| Compound | Symmetry | System | Functional | Result |
|---|---|---|---|---|
| monoclinic MnO(OH) | Cm, #8 | - | r2SCAN+U+rVV10 | net spin moment 0.00 μ_B/atom |
| rhombohedral Sr₄La₃Te₄Cl₆ | R-3m, #166 | - | r2SCAN | compression modulus 43 GPa |
| monoclinic LiZnBO₃ | Cc, #9 | - | r2SCAN | net spin moment 0.00 μ_B/atom |
| CoB2O3F2 | Cmc21 | - | PBE0 | Eg (PBE0) 5.92 eV |
| Ca2Fe(CN)6 | P-31m | - | r2SCAN | formation enthalpy -0.43 eV per atom |
| KAgAu2Se2 | C2/m | temperature: 300, doping: 20 | r2SCAN with spin-orbit coupling | conductivity effective mass at an electron concentration of 10²⁰ cm⁻³ and 300 K 0.47 m_e; (S²σ)_max for electron doping (CRTA, τ = 10 fs, T = 300 K) 4.2 μW/(cm K²); (S²σ)_max for electron doping along the highest-PF axis (CRTA, τ = 10 fs, T = 300 K) 6.1 μW/(cm K²); inertial (conductivity) effective mass at room temperature with 10²⁰ holes/cm³ 0.69 m_e; p-type power factor maximised over carrier concentration at room temperature for a 10 fs scattering time 3.9 μW/(cm K²); p-type PF_max (best axis, 300 K, τ = 10 fs) 7.7 μW/(cm K²) |
| ScRhPd8 | Amm2 | - | PBE | net spin moment 0.00 μ_B/atom |
| tetragonal V₅S₄ | I4/m, #87 | - | PBEsol+DMFT at 600 K with a fixed double counting, paramagnetic | calculated paramagnetic-phase band gap from dynamical mean-field theory 0.0 eV; m*/m_DFT from DMFT 1.3; DMFT-calculated electronic heat capacity coefficient per f.u. 18.8 mJ/(mol K²); max. local √⟨m_z²⟩ (DMFT) 1.86 μ_B; maximum single-axis long-lived local moment of the paramagnetic phase from DMFT 0.2 μ_B |